First-principles data

PET-OMat-S (machine-learned potential) run on ordered ZnSn0.5Si0.5P2 (space group I-4, No. 82) finished: formation enthalpy = -0.3 eV/atom
optB88-vdW run on Sr3Pd3Ga2Sn (space group Cm) (remark: doubtful: it includes the strain energy of another functional's geometry) finished: formation enthalpy = -0.6 eV/atom
r²SCAN+D3(BJ) run on MoCu2 (space group I4/mmm, No. 139) finished: formation enthalpy = 0.2 eV/atom
PET-OMat-S (machine-learned potential) run on MgCePt2P2 (space group P-3m1) finished: formation enthalpy = -1.0 eV/atom
DFT (LDA) run on Ti2Rh4Ni2B (space group I4/mmm, No. 139) (remark: doubtful: it includes the strain energy of another functional's geometry) finished: formation enthalpy = -0.6 eV/atom
DFT (LDA) run on Rb2MnI4 (space group I4/mmm, No. 139) (remark: not the ground state) finished: formation enthalpy = -1.2 eV/atom
PET-OMat-S (machine-learned potential) run on Ca2MgAg4Ga3 (space group P-4m2) (remark: doubtful: it relaxed to a cell whose proportions differ from the given one's by over 8%) finished: formation enthalpy = -0.3 eV/atom
r²SCAN+rVV10 run on MnV5Cr2 (space group I4/mmm, No. 139) (remark: doubtful: a missing or small moment may come from starting with too little spin, or none) finished: formation enthalpy = 0.0 eV/atom